Calculated properties

magnesium zirconium titanium oxide (Mg₂ZrTiO₆) [I4mm, No. 107] by r²SCAN (remark: without LO-TO splitting) -> highest zone-center phonon frequency 851 cm-1
ordered GaTe₀.₅Se₀.₅ [P6̄m2, No. 187] by PET-OMAD-S+D3(BJ) (machine-learned potential) -> bulk modulus 37 GPa
cobalt nickel boride (CoNi₃B₂) [C2, No. 5], (100) in-plane biaxial strain of -2.4% by PBE -> volume 8.5 Å³/atom
tantalum niobium carbide (Ta₆NbC₇) [R3̄m, No. 166], pressure: 3 GPa by revTPSS -> calculated band gap 0.00 eV
tungsten vanadium selenide (WVSe₄) [P6̄m2, No. 187], under uniaxial strain of -2.25% in the [11̄00] direction by PBE+D3(BJ) -> net magnetic moment 0.14 μB/atom
cadmium iodide, 2D sheet by PBEsol -> ionization energy 6.28 eV
lanthanum disilicate [P2₁/m, No. 11] by r²SCAN -> mean electron effective mass 0.89 m_e
strontium titanium zirconium oxide (SrTi₂ZrO₆) [P4/mmm, No. 123], pressure: 8 GPa by PBEsol -> lattice constant a 3.809 Å, lattice constant c 7.562 Å, density 5.610 g/cm³, mean distance to the nearest neighbour 2.037 Å, shortest distance from Sr to its first shell of neighbours 2.693 Å, longest distance from Sr to its first shell of neighbours 2.824 Å